{"compound": "rhombohedral Ti8C5(01-12)/CsCl-type ErMg(100) junction", "method": "r2SCAN+rVV10", "W_sep [J/m2]": 2.29, "shortest interfacial contact distance [Å]": 2.49, "work function of Ti8C5 minus that of ErMg [eV]": 0.84}
{"compound": "double perovskite Ca3WO6(001)/cubic AlP(110) junction", "method": "r2SCAN+rVV10", "W_sep [J/m2]": 1.64, "shortest interfacial contact distance [Å]": 1.77, "interface dipole potential step ΔV [eV]": -2.37}
{"compound": "H-phase Ti2AlN(0001)/trirutile MgSb2O6(101) junction", "method": "r2SCAN+rVV10", "remark": "this method failed a lab check: work of separation", "W_sep [J/m2]": 5.46}
{"compound": "orthorhombic RuB2(110)/orthorhombic Bi2TeO5(100) junction", "method": "r2SCAN+rVV10", "remark": "this method failed a lab check: work of separation", "W_sep [J/m2]": 1.48}